{"compound": "tetragonal GaZn5Au8", "space_group": "#82", "method": "r²SCAN", "closest Au–Ga contact distance [Å]": 2.62, "closest Au–Zn contact distance [Å]": 2.62}
{"compound": "trigonal Np2AgRb3O9", "space_group": "#164", "method": "HSE", "computed smallest direct gap [eV]": 2.17, "computed band gap with SOC [eV]": 1.69, "computed smallest direct gap including spin–orbit coupling (SOC) [eV]": 1.69}